Formula  Symmetry  System  Method  Remark  Result
TaTe4  P4/mcc  holes  r²SCAN with spin–orbit coupling  The undoped crystal's own electrons and holes change the coefficient by 10 μV/K or more up to 10²¹ per cm³ at 300 K, up to 10²¹ at 600 K and up to 10²¹ at 900 K, and the second set's often at heavier doping and lower temperature too. Those values, of which some even have their sign reversed, hang on the overlap, and on giving electrons and holes the same relaxation time. r2SCAN can close a real gap. HSE06 gives these bands no gap  Seebeck coefficient α for a doping density of 1e+18/cm³ at 900 K -13 μV/K; Seebeck coefficient α for a doping density of 1e+19/cm³ at 900 K -13 μV/K; Seebeck coefficient α for a doping density of 1e+20/cm³ at 900 K -13 μV/K; Seebeck coefficient α for a doping density of 1e+21/cm³ at 900 K -17 μV/K
CaSF  Cmce, No. 64  -  DFT-r2SCAN  -  highest lattice vibrational frequency 510 cm⁻¹; average phonon frequency ⟨ω⟩ 226 cm⁻¹; Debye temperature θ<sub>D</sub> from the average phonon frequency 434 K; largest phonon DOS gap 77 cm⁻¹; zero-point energy (ZPE) 42.1 meV/atom; specific heat at constant volume at 298 K 0.736 J g⁻¹ K⁻¹
BaCdSbF  P4/nmm  -  r²SCAN+rVV10  -  barium phonon band centre 91 cm⁻¹; cadmium phonon band centre 90 cm⁻¹; antimony phonon band centre 106 cm⁻¹; fluorine phonon band centre 210 cm⁻¹
half-Heusler TiRhBi  -  -  DFT-r2SCAN  -  static dielectric constant ε<sub>0</sub> 29.0
Ni2PdF8  C2/m  at 300 K  r²SCAN+U  -  phonon frequency below which 50% of the heat is carried 53 cm⁻¹; phonon frequency below which 90% of the heat is carried 148 cm⁻¹
zinc telluride  P6<sub>3</sub>mc, No. 186  -  r²SCAN and r²SCAN+rVV10  -  largest component of the Pockels tensor 4.12 pm/V; largest EO figure of merit n³r 89.7 pm/V; maximum n³r/ε with ε along the applied field 8.73 pm/V
Sr2InSbS5  Cmc21  -  DFT-r2SCAN  -  Kurtz–Perry effective second-harmonic generation coefficient d<sub>KP</sub> 4.83 pm/V; maximum SHG coefficient d for parallel pump and harmonic polarizations 6.26 pm/V; Miller coefficient 0.026 pm/V
CrHf<sub>3</sub>Se<sub>8</sub>  R-3m, No. 166  T = 600 K  r²SCAN+rVV10  -  median group velocity v<sub>g</sub> of the heat carriers in the direction of maximum thermal conductivity 1.9 km/s; median heat-carrier lifetime in the most thermally conductive direction 14 ps
Ca<sub>2</sub>MnZrO<sub>6</sub>  P2<sub>1</sub>/c, No. 14  T = 600 K  r²SCAN+U  -  κ<sub>L</sub> ∥ a (within one 100 nm grain) 2.9 W/m-K; κ<sub>L</sub> ∥ b (within one 100 nm grain) 2.7 W/m-K; lattice thermal conductivity κ<sub>L</sub> of an individual 100 nm crystallite along the c axis 2.8 W/m-K
Ca<sub>2</sub>ZnAsN  P2<sub>1</sub>/m, No. 11  -  DFT-r2SCAN  -  average volume per atom 19.6 Å³ per atom
strontium selenogallate  Cccm, No. 66  -  r²SCAN+rVV10  -  mean coefficient of linear thermal expansion at 1000 K 14.1 ppm/°C
K<sub>6</sub>MnTe<sub>4</sub>  P6<sub>3</sub>mc, No. 186  -  r²SCAN+rVV10  -  per-axis rms displacement of K atoms from equilibrium at 0 K 0.069 Å; per-axis rms displacement of Mn atoms from equilibrium at 0 K 0.052 Å; per-axis rms displacement of Te atoms from equilibrium at 0 K 0.047 Å
thorium(IV) nitride  R-3m, No. 166  -  r²SCAN with spin–orbit coupling  -  Seebeck coefficient S of the undoped material at 900 K -97 μV/K
Pd(O<sub>2</sub>)F<sub>2</sub>  P-1, No. 2  -  r²SCAN+rVV10  -  computed minimum direct band gap 1.25 eV
lithium peroxide  P-6m2, No. 187  valence-band holes  HSE06 with spin–orbit coupling  -  (S²σ/τ)_max at T = 300 K 14 ×10¹⁰ W/(m K² s); (S²σ/τ)_max at T = 600 K 39 ×10¹⁰ W/(m K² s); (S²σ/τ)_max at T = 900 K 61 ×10¹⁰ W/(m K² s)
L10 MnIr  P4/mmm  -  DFT-r2SCAN  -  manganese phonon band centre 227 cm⁻¹; iridium phonon band centre 131 cm⁻¹
La<sub>4</sub>RuRh<sub>2</sub>  C2/m, No. 12  -  DFT-r2SCAN  -  Eliashberg coupling constant λ 0.40; relative contribution of the three lowest phonon branches to λ 29 %; superconducting critical temperature T<sub>c</sub> 0.17 K; anisotropic superconducting transition temperature 0.16 K; Tc (McMillan) 0.19 K; Allen–Dynes T<sub>c</sub> 0.20 K
Ca<sub>4</sub>HoO(BO<sub>3</sub>)<sub>3</sub>  Cm, No. 8  -  DFT-r2SCAN  4f levels left out  computed minimum direct band gap 5.13 eV
La2O2(O2)  C2/m  -  DFT-r2SCAN  -  rms displacement u<sub>rms</sub> of La along [100] at T = 298 K 0.070 Å; r.m.s. amplitude of vibration of lanthanum parallel to the b axis at 298 K 0.068 Å; rms displacement of La along c at 298 K 0.067 Å; rms displacement u<sub>rms</sub> of O along [100] at T = 298 K 0.098 Å; r.m.s. amplitude of vibration of oxygen parallel to the b axis at 298 K 0.086 Å; rms displacement of O along c at 298 K 0.093 Å
BaCaSi  P4/nmm  -  r²SCAN with spin–orbit coupling  The undoped crystal's own electrons and holes change the coefficient by 10 μV/K or more up to 10¹⁸ per cm³ at 300 K, up to 10²⁰ at 600 K and up to 10²⁰ at 900 K, and the second set's often at heavier doping and lower temperature too. Those values, of which some even have their sign reversed, hang on the gap, and on giving electrons and holes the same relaxation time. r2SCAN usually makes a gap too narrow. HSE06 gives these bands a gap of 0.44 eV  thermopower S (undoped, a direction, 300 K) -292 μV/K; thermopower S (undoped, a direction, 600 K) -158 μV/K; thermopower S (undoped, a direction, 900 K) -120 μV/K; Seebeck tensor component S<sub>cc</sub> at 300 K without doping -1 μV/K; Seebeck tensor component S<sub>cc</sub> at 600 K without doping 64 μV/K; Seebeck tensor component S<sub>cc</sub> at 900 K without doping 156 μV/K
AgBi<sub>5</sub>S<sub>8</sub>  F-43m, No. 216  -  r²SCAN+rVV10 and r²SCAN  -  longitudinal e<sub>max</sub> 0.10 C m⁻²; piezoelectric coefficient d<sub>33</sub> maximized over crystal orientation 5.7 pC/N; maximum shear piezoelectric charge constant 9.9 pC/N; magnitude of d<sub>h</sub> 0.0 pC/N; maximum longitudinal g coefficient 25.4 mV m/N; largest electromechanical coupling k_t² 0.1 %
Hg<sub>2</sub>Ge<sub>2</sub>AsP<sub>3</sub>  C2, No. 5  -  DFT-r2SCAN  -  average phonon frequency ⟨ω⟩ 194 cm⁻¹; Debye temperature θ<sub>D</sub> from the average phonon frequency 372 K; largest phonon DOS gap 35 cm⁻¹; zero-point energy (ZPE) 36.0 meV/atom; specific heat at constant volume at 298 K 0.254 J g⁻¹ K⁻¹
CaMgVO4F  C2/c  -  DFT-r2SCAN  -  highest lattice vibrational frequency 941 cm⁻¹; highest zone-centre LO frequency 941 cm⁻¹; average phonon frequency ⟨ω⟩ 378 cm⁻¹; Debye temperature θ<sub>D</sub> from the average phonon frequency 725 K; largest phonon DOS gap 188 cm⁻¹; zero-point energy (ZPE) 70.2 meV/atom
Cu2CdGeTe2S2  C2  -  DFT-r2SCAN  without LO-TO splitting  top zone-centre optical mode 333 cm⁻¹